Computed values

Within PET-OMat-S (machine-learned potential), Ni1 Pb1 Pr1 Rh1 Sb1 (P4/nmm) is found to have a formation energy of -0.56 eV/atom.
Within r2SCAN, As1 Ga3 Te4 Zn1 (P1) is found to have a formation energy of -0.45 eV/atom.
Hf6TlGaN (F-43m) was studied in PET-OMat-S (machine-learned potential), where its formation energy equals -0.46 eV/atom.
Within RPA@r2SCAN, CaIrO3-type magnesium metagermanate is found to have a formation energy of -2.28 eV/atom. As measured, MgGeO3 (phase not stated) has a formation enthalpy of -1208.3 kJ/mol (298 K).
Within PET-MAD-S 1.6 (machine-learned potential), Hg3 Pb3 S2 Te4 (P3m1) is found to have a formation energy of -0.26 eV/atom.
Within r2SCAN, N6 S2 Te1 Ti6 (P-31m) is found to have a formation energy of -1.46 eV/atom.
Within SCAN, Cu1 I1 Mg1 P1 (Pmm2) (remark: doubtful: it includes the strain energy of another functional's geometry) is found to have a formation energy of -0.37 eV/atom.
C1 Hf1 Mg1 Nb1 (P2/m) was studied in r2SCAN+SOC, where its formation energy equals -0.45 eV/atom.
Within HSE06, Ag5 Pt1 (P-62m) (remark: doubtful: it includes the strain energy of another functional's geometry) is found to have a formation energy of 0.00 eV/atom.
Within LDA, Ga2 Pd1 Sc2 (P4/mbm) (remark: doubtful: it includes the strain energy of another functional's geometry) is found to have a formation energy of -0.79 eV/atom.
Ba1 K1 Mo6 S6 (P-6) was studied in PBEsol, where its formation energy equals -0.94 eV/atom.
Al1 Hf5 In4 (P4/mmm) was studied in PBEsol+SOC, where its formation energy equals -0.26 eV/atom.
Within MACE-MPA-0 (machine-learned potential), ZrSnSe4 (Imm2) (remark: doubtful: it includes the strain energy of another functional's geometry) is found to have a formation energy of -0.81 eV/atom.
barium hexafluororhodate(IV) (BaRhF6) (R-3m) was studied in r2SCAN (remark: doubtful), where its formation energy equals -2.75 eV/atom.
Within LDA, S5 Se3 Ta4 (R3m) (remark: doubtful: it includes the strain energy of another functional's geometry) is found to have a formation energy of -1.05 eV/atom.
Within TPSS, Sc2PtAl4Pb2 (I4/mmm) (remark: doubtful: it includes the strain energy of another functional's geometry) is found to have a formation energy of -0.44 eV/atom.
I6 Mg1 Na1 Y1 (P312) was studied in PBEsol, where its formation energy equals -1.44 eV/atom.
lithium iodide (LiI) (P63/mmc) was studied in PET-OMAD-S+D3(BJ) (machine-learned potential), where its formation energy equals -1.52 eV/atom. When LiI (cubic, Fm-3m) is measured, the formation enthalpy is -270.3 kJ/mol (298 K).
Ag4 Nb1 (R-3m) was studied in PET-OMat-S (machine-learned potential), where its formation energy equals 0.11 eV/atom.
Within RPA@r2SCAN, Bi1 S1 Se1 Sr1 (R3m) is found to have a formation energy of -1.13 eV/atom.
Within PBEsol, As2 Ba2 Cu1 Li1 (P-6m2) is found to have a formation energy of -0.87 eV/atom.
Cu1 O4 Sn1 Zn2 (P2/m) was studied in MS-B86bl (remark: doubtful: it includes the strain energy of another functional's geometry), where its formation energy equals -0.94 eV/atom.
Within r2SCAN, Fe4 Ga1 In3 Ni8 (Pm-3m) is found to have a formation energy of -0.09 eV/atom.
Mg4 Se5 Y1 (I4/mmm) was studied in PET-OMAD-S (machine-learned potential), where its formation energy equals -1.37 eV/atom.
Ge2 S3 Sn1 (P21/m) was studied in vdW-DF-C09 (remark: doubtful: it includes the strain energy of another functional's geometry), where its formation energy equals -0.46 eV/atom.
P1 Pd1 Y1 (P-6m2) was studied in HSE06, where its formation energy equals -1.47 eV/atom.
Ge1 O4 Sn1 (I-4) was studied in optPBE-vdW (remark: doubtful: it includes the strain energy of another functional's geometry), where its formation energy equals -1.55 eV/atom.
Fe1 In3 Pt12 (P4/mmm) was studied in MACE-MPA-0 (machine-learned potential), where its formation energy equals -0.33 eV/atom.
Ge1 Li2 S4 Sn1 (Cm) was studied in PBEsol, where its formation energy equals -0.80 eV/atom.
Bi2 O10 S3 (C2/c) was studied in r2SCAN, where its formation energy equals -1.40 eV/atom.
Ca3 P1 Sb2 (P-62m) was studied in MACE-MPA-0 (machine-learned potential), where its formation energy equals -0.96 eV/atom.
Within SevenNet-0 (machine-learned potential), Ti2TaNbCo12 (P4/mmm) is found to have a formation energy of -0.25 eV/atom.